First-principles data

Formula; Space group; Case; Functional; Volume [Å^3/atom]
MoSi2-type Au2Al; -; (110) biaxial strain, ε = +3%; LDA; 16
PtAlSn; F-43m, #216; -; PBEsol; 19